First-principles data

formula & system & functional & remark & relative Gibbs energy of the pre-reactive complex (25 °C, separated reactants as zero) [kJ/mol] & relative Gibbs energy of TS1 (Ga-F formation, 25 °C, separated reactants taken as zero) [kJ/mol] & ΔG for forming the first intermediate, with the bond unbroken and a new non-water ligand on the metal, from the separate reactants at 25 °C [kJ/mol] & G_rel(TS2) at 25 °C (Ga–F bond making, isolated reactants = 0) [kJ/mol] & Gibbs energy of the 2nd intermediate with respect to the infinitely separated reactants at 25 °C (bond retained, new group other than water coordinated to the metal) [kJ/mol] & ΔG‡ for Ga-O bond cleavage via TS3 measured from the separated reactants at 25 °C [kJ/mol] \\
\hline
Ga2O3 etching in water (cluster Ga(OH)2(H2O)-OGa(OH)2(H2O), Ga-O bond broken by 2 HF) & with 3 extra waters treated explicitly, 1 mol L⁻¹ preassembled etchant, metal first coordinates the incoming group & LC-ωPBE-D3(BJ)/SMD//B3LYP-D4 & this method missed its lab check; includes the metal's uptake of water; the metal may hold too few waters; forms with a further bridge, which can be much lower, were left out & -11.5 & 5.2 & -30.8 & 0.9 & -58.1 & -10.3 \\